Computed values

Q: What does r2SCAN+rVV10 give for the CsCl-type SmRh(111)/rhombohedral YOF(0001) interface (remark: this method failed a lab check: work of separation)?
A: The interfacial work of separation is 0.774 J/m^2.